Calculated properties

Compound, Space group, Case, Method, Remark, Result
SiH₃Cl* dissociation to SiH₃* and Cl* on NiSi(010) with mixed Ni/Si termination (indexed with b < a < c), -, -, harmonic transition-state theory on r2SCAN+rVV10//rev-vdW-DF2, the same calculation in rev-vdW-DF2 missed its lab check on barriers; a pose with a barely broken bond is lower, log10 of the backward rate constant in site⁻¹ s⁻¹ at 300 °C and unit coverages 5.2
"substitutionally doped 2H-WSe₂ (P63/mmc, Ta on W, site fraction 12.5%, N_Ta = 2.0×10²¹ cm⁻³)", -, "bulk layered structure, periodically repeated neutral impurities, r2SCAN+rVV10 lattice of the pure host, spin-orbit coupling not included", HSE06 on r2SCAN+rVV10 geometries, this method missed its lab check, calculated change in E_g with doping (host-like valence edge to host-like conduction edge) -0.170 eV
gaseous In(NH2), -, name: amidoindium, ωB97M-V//ωB97X-D3(BJ), -, "N 2p contribution to the hole orbital after ionisation without geometry relaxation 91 %; In 5p contribution to the hole orbital after ionisation without geometry relaxation 7 %; r_rms (ionized orbital, vertical ionization) 1.2 angstrom"
gas-phase abstraction CuCl + H → Cu + HCl, -, -, transition-state theory with Eckart tunneling on PBE0-D3(BJ)//ωB97X-D3(BJ), "not checked against measurements; in ωB97M-V at 300 °C it's limited by collisions, so only an upper bound; overstated, as the saddle lies below the reactants", "log10 k at 100 °C (high-pressure limit, k in cm³ molecule⁻¹ s⁻¹) -8.7; log10 k at 200 °C (high-pressure limit, k in cm³ molecule⁻¹ s⁻¹) -8.6; log10 k at 300 °C (high-pressure limit, k in cm³ molecule⁻¹ s⁻¹) -8.6; log10 k at 400 °C (high-pressure limit, k in cm³ molecule⁻¹ s⁻¹) -8.5"
amorphous TiO₂ with 4.1 OH/nm², -, "bis(ethylcyclopentadienyl)ruthenium adsorbed, 1.46 nm² supercell, gas pressure 10 Pa", transition-state theory on r2SCAN+rVV10, not checked against measurements; one patch of a glass that a learned potential made, "log10 of the equilibrium fractional coverage by the intact molecule at 250 °C, ignoring reactions -2.4"
isolated neutral V–Hf atom pair, -, most stable electronic state found within the spin-unrestricted approach, scalar-relativistic r2SCAN, "spin-contaminated, so the true ground state's may differ", number of excess majority-spin electrons at a distance of 1.5 Å 1
acid dissociation [Cu(C₆H₄O₂)(H₂O)₂] ⇌ [Cu(C₆H₄O₂)(OH)(H₂O)]⁻ + H⁺ in water, -, "ligand, in any protonation state: catecholate", PBE0-D3(BJ)/SMD//B3LYP-D4 with 12 explicit outer waters, "the same calculation in ωB97M-V/SMD missed its lab check; the method's mean absolute error on like measurements is 2.2 log units; a ligand is largely a radical, so the oxidation state is only formal", "dissociation constant (pKa, 25 °C) 1.9"
gas-phase dissociative ionization e⁻ + GeHEt3 → GeEt3⁺ + H + 2 e⁻, -, -, PBE0-D3(BJ)//ωB97X-D3(BJ), not checked against measurements, thermodynamic threshold energy at 0 K 9.50 eV
TiN, Fm-3m, "Na migration by the vacancy mechanism, on Ti's site, paired with a vacancy of Ti", PBEsol on r2SCAN geometries, the same calculation in r2SCAN missed its lab check, E_a for diffusion at constant c_v 3.95 eV
MgO, Fm-3m, "F on O's site, charge +1, no free-carrier scattering, 1e20 defects/cm³, 300 K, relaxation-time approximation", r2SCAN + T-matrix and Boltzmann transport, this method missed its lab check on dopants that give free carriers; the defect's scattering is probably a little low, frequency below which phonons contribute 50% of κ_L 6.2 THz; phonon mean free path at 50% cumulative thermal conductivity 38 nm
a-InGaZnO (In:Ga:Zn = 2:2:1), -, "Ga atom (bonded to 4 O; to 5 O without the defect; 3.79 Å from the defect) at interstitial H (charge -1; as H on metal; nearest metals Ga at 1.8 Å, In at 1.9 Å, Ga at 2.8 Å, In at 3.1 Å and In at 3.3 Å)", HSE06 on r2SCAN geometries, such values missed their lab check; a learned potential made the glass; usually not the lowest form at this charge, ⁷¹Ga quadrupolar coupling constant C_Q 20.9 MHz
gas-phase reaction BeEt2 → BeEt + Et, -, -, CCSD(T)//PBE0-D3(BJ), not checked against measurements, bond strength as the dissociation enthalpy at T = 298 K 359.6 kJ mol⁻¹
the gas-phase dissociative electron attachment e⁻ + InCl(NH2) → In(NH2) + Cl⁻, -, -, B2GP-PLYP-D3(BJ)//ωB97X-D3(BJ), not checked against measurements, thermodynamic threshold energy at 0 K -1.33 eV
carbon-doped oxide (SiCOH) with one CH3 for every three Si (amorphous Si₃₀C₁₀O₅₅H₃₀ model), -, "one HCl molecule, at the migration bottleneck of one glass model, centred 1.31 Å from the nearest atom before gas insertion, tightest contact 2.37 Å from guest H to host H", transition-state theory on r2SCAN+rVV10, "not checked against measurements; the glass is a bond-switching model; what the saddle joins is unconfirmed; a lower path may be missing; the top is approximate, as no saddle converged; uncertain by an order of magnitude or more; a real film may be far more permeable", common logarithm of that cell's permeation coefficient in mol/(m s Pa) for a dilute gas at 200 °C -20.6; common logarithm of that cell's permeation coefficient in mol/(m s Pa) for a dilute gas at 400 °C -18.8
gas-phase reaction Al(N(CH3)2)F2 → Al(CH3N)F2 + CH3, -, -, CCSD(T)//PBE0-D3(BJ), not checked against measurements, molar enthalpy of reaction at 298 K 374.0 kJ mol⁻¹
a free-standing (100) film of 2 cation layers cut from monoclinic (P21/c) Hf0.5Zr0.5O2, -, "Hf and Zr in alternate planes, bare", r2SCAN+rVV10, not checked against measurements, surface stress component parallel to the 5.21 Å lattice vector (positive = tensile) 0.05 N/m; tension-positive surface stress at right angles to the cell's 5.21 Å side -1.10 N/m; magnitude of the shear component of the surface stress along the 5.21 Å axis 0.01 N/m
wurtzite-phase AlN(0001) layer between two aluminum (111) contacts held at the same potential, -, "8 cation planes thick, fcc Al strained to fit the film, abrupt single-domain model, polarized from bottom to top, with one N moved from the film's outermost layer into the electrode at the top interface, one per 58 Å², neutral cell, planes counted from the interface that the polarization points away from", r2SCAN+rVV10, not checked against measurements; an electrode reconstructed, average atoms-in-molecules (AIM) charge per cation in cation layer 7 2.31 e; average atoms-in-molecules (AIM) charge per cation in cation layer 8 1.83 e
isolated neutral I–Xe atom pair, -, "collision: head-on, energy: CM frame, electronic state: lowest found", scalar-relativistic Hartree-Fock, not checked against measurements, distance of closest approach r_0 at E = 1 eV 2.893 angstrom; distance of closest approach r_0 at E = 3 eV 2.509 angstrom; distance of closest approach r_0 at E = 10 eV 2.104 angstrom; distance of closest approach r_0 at E = 30 eV 1.733 angstrom; distance of closest approach r_0 at E = 100 eV 1.355 angstrom; distance of closest approach r_0 at E = 300 eV 1.042 angstrom
gas-phase ion-pair formation e⁻ + C5F10O → i-C3F7⁻ + CF3CO⁺ + e⁻, -, parent molecule: perfluoro(3-methyl-2-butanone), PBE0-D3(BJ)//ωB97X-D3(BJ), not checked against measurements, thermodynamic threshold energy at 0 K 9.46 eV
a-InGaZnO (In:Ga:Zn = 1:3:6), -, "O atom (bonded to 1 In, 1 Ga and 2 Zn; 3.43 Å from the defect) at interstitial H (charge -1; as a hydroxyl; nearest metals Zn at 2.4 Å, Zn at 2.4 Å, Zn at 2.6 Å, Zn at 2.7 Å and In at 2.7 Å)", LAK on r2SCAN geometries, "such values missed their lab check; a learned potential made the glass; it may ionize in a larger cell; metals trap two of the electrons, and in HSE06 such forms are almost never as stable as charge +1", oxygen-17 quadrupolar coupling C_Q -1.93 MHz
gas-phase reaction MoI3 → MoI2 + I, -, -, ωB97M(2)//PBE0-D3(BJ), not checked against measurements, molar enthalpy of reaction at 298 K 257.1 kJ mol⁻¹
"hydroxylated α-cristobalite SiO₂(101) (single silanols, 4.9 OH/nm²)", -, "band of the C-H stretch of CH bonded to two C (5 modes per cell) at the reacting site after the step O-H* + SiPh(OMe)3 → O-SiPh(OMe)2* + MeOH, supercell cross-section 1.6 nm²", r2SCAN+rVV10, such values missed their lab check in r2SCAN+rVV10; the product may have lower forms, position of the band's lowest-lying mode in the harmonic approximation 3128 cm⁻¹; upper end of the band's harmonic frequency range 3179 cm⁻¹; ν̃_harm (E ⊥ surface) 3171 cm⁻¹; ν̃_harm for in-plane polarised light 3151 cm⁻¹
substitutional B at the Al site 4.9 Å below the Al/Sc-terminated Al₃Sc(111) surface, -, -, r2SCAN+rVV10 on rescaled rev-vdW-DF2 geometries, the same calculation in rev-vdW-DF2 missed its lab check on pure metals, E_form(B_Al) with respect to BH₃(g) − 3/2 H₂(g) and solid Al 1.14 eV
indium-doped Si₃Ge (P-4m2) with [In_Ge] = 1.5×10²¹ cm⁻³ (12.5% of that sublattice), -, "ordered alloy supercell, periodic charge-neutral doping, pristine r2SCAN lattice constants, SOC not included", DFT (r2SCAN), the same calculation in HSE06 missed its lab check, calculated change in E_g with doping (host-like valence edge to host-like conduction edge) -0.178 eV